Calculated properties

## YSc2Al2N5 in Cm
PET-OMAD-S+D3(BJ) (machine-learned potential) results
B0: 203 GPa

## monoclinic W3NbSe4Te4 in Pm, +3% shear strain between [010] and [100]
DFT (LDA) results
remark: doubtful
density of states within about 0.4 eV of the Fermi energy: 0.311 states/eV per atom

## orthorhombic Ca3SnTi2O9 (calcium tin titanium oxide) in Cmmm
DFT (PBEsol) results
mean atomic volume: 12 A^3/atom

## cubic ordered Ba0.5Sr0.5Hf0.5Ti0.5O3 in F-43m, -1.5% biaxial strain in the (001) plane
WC results
mean atomic volume: 13 A^3/atom

## α-Si3N4, -2.4% uniaxial strain along [11-20], other dimensions held
PET-OMat-S (machine-learned potential) results
E(ε) − E(0): 7.777 meV per atom
uniaxial stress (tension positive): -9.856 GPa

## antifluorite PbMg2, +1.5% biaxial strain in the (001) plane
DFT (PBEsol) results
lowest zone-centre optic mode frequency (negative when imaginary): 168.9 1/cm

## monoclinic PdHfSe2Te2 in Pm
DFT (LDA) results
density of states within about 0.2 eV of the Fermi energy: 0.335 states/eV per atom

## CoNi2Al3 in P4/mmm, +2% biaxial strain in the (001) plane
CHGNet 0.3.0 (machine-learned potential) results
mean atomic volume: 12 A^3/atom

## rhombohedral ordered Mg0.5Zn0.5O in R-3m, +2% uniaxial strain along [0001]
DFT (LDA) results
mean clamped-ion dielectric constant: 4.193
polarization-averaged long-wavelength refractive index: 2.048
double refraction (ne − no): -0.023

## K5PS4Cl2 in Amm2
PET-MAD-S 1.6 (machine-learned potential) results
B0: 16 GPa

## monoclinic PtRuNi2Si4 (platinum ruthenium nickel silicide) in Pm
SevenNet-l3i5 (machine-learned potential) results
heat of formation: -0.6 eV per atom

## As2Se3 in C2/m, -1% biaxial strain in the (100) plane
PET-OMat-S+D3(BJ) (machine-learned potential) results
E(ε) − E(0): 1.314 meV per atom
average in-plane normal stress (+ tensile, − compressive): -0.932 GPa

## cobalt blue (Al2CoO4), -1.2% uniaxial strain along [110]
rigid-ion Morse (force field) results
mean atomic volume: 9 A^3/atom

## trigonal AlBNP in P3m1
LAK results
heat of formation: -0.9 eV per atom

## orthorhombic Nb3B4 (niobium boride) in Immm
DFT (r2SCAN) results
density of states within about 0.2 eV of the Fermi energy: 0.284 states/eV per atom

## trigonal AuNiSnBi intermetallic in P3m1
DFT (PBEsol) results
mean atomic volume: 21 A^3/atom